DFT results

formula	system	functional	remark	+2/0 trap level above the Si0.75Ge0.25 valence band edge [eV]	trap depth below the Si0.75Ge0.25 conduction band edge, +2/0 transition [eV]	thermodynamic charge-state transition energy (+2/0) measured from the valence band top of amorphous SiO2 [eV]	trap level (+2/0) below EC of a-SiO2 [eV]
vacant O site near the interface of SiO2 on the (110) surface of Si0.75Ge0.25 strained to Si	at a depth of 2.6 Å in amorphous SiO2 from interface 2, 2-fold coordinated by Si	HSE06	one site in one model; one charge is only metastable; its rebonding leaves an atom further out short of a bond; this method missed its lab check	-0.65	1.55	3.21	4.26